| Formula | System | Method | N 2p contribution to the orbital from which the electron is removed in vertical ionisation [%] | Cl 3p contribution to the orbital from which the electron is removed in vertical ionisation [%] | H 1s contribution to the orbital from which the electron is removed in vertical ionisation [%] | C 2p contribution to the orbital from which the electron is removed in vertical ionisation [%] | RMS radius of the vertically ionized orbital [Å] |
|---|---|---|---|---|---|---|---|
| gaseous TiCl3(dmae) | name: trichloro(2-dimethylaminoethoxo)titanium | ωB97M-V//ωB97X-D3(BJ) | 43 | 30 | 12 | 6 | 2.3 |